DFT results

CaNiP₂O₇ in P1̄, #2 by r²SCAN+U → elastic constant C24 -8.9 GPa, elastic constant C25 -1.1 GPa, elastic constant C26 19.2 GPa, elastic constant C34 -14.4 GPa, elastic constant C35 -10.3 GPa, elastic constant C36 -15.0 GPa
NiZrS₂ in Pnma, #62 by DFT-r2SCAN → elastic constant C11 168 GPa, elastic constant C12 62.7 GPa, elastic constant C13 66.7 GPa, elastic constant C22 185 GPa, elastic constant C23 68.3 GPa, elastic constant C33 201 GPa
Ca2Pt2In3 in C2/m by DFT-r2SCAN → elastic constant C44 54.7 GPa, elastic constant C55 34.5 GPa, elastic constant C66 30.1 GPa, elastic constant C15 2.7 GPa, elastic constant C25 1.8 GPa, elastic constant C35 20.9 GPa
CaYV₂O₆ in Pc, #7 by r²SCAN+U → elastic constant C11 304 GPa, elastic constant C12 148 GPa, elastic constant C13 123 GPa, elastic constant C22 290 GPa, elastic constant C23 117 GPa, elastic constant C33 339 GPa
Sn₂As₂Te₅ in P3̄m1, #164 by r²SCAN+rVV10 → elastic constant C11 89.6 GPa, elastic constant C12 23.3 GPa, elastic constant C13 27.4 GPa, elastic constant C33 42.5 GPa, elastic constant C44 39.0 GPa, elastic constant C14 -18.4 GPa
C₁₀H₈N₂O₈ in P2₁/c, #14 by r²SCAN+rVV10 → elastic constant C46 -7.6 GPa
Zr2AgAu in Pmma by DFT-r2SCAN → elastic constant C11 212 GPa, elastic constant C12 65.0 GPa, elastic constant C13 104 GPa, elastic constant C22 211 GPa, elastic constant C23 104 GPa, elastic constant C33 177 GPa
LaScPt₂Zn in I4̄m2, #119 by DFT-r2SCAN → elastic constant C11 130 GPa, elastic constant C12 95.4 GPa, elastic constant C13 90.9 GPa, elastic constant C33 168 GPa, elastic constant C44 8.9 GPa, elastic constant C66 35.1 GPa